Simulation summary

At the MACE-MPA-0 (machine-learned potential) level, AgNi2Ti (space group Fm-3m, No. 225) shows a minimum optical phonon frequency ω_min at the Γ point (imaginary modes negative) of 145.4 cm-1.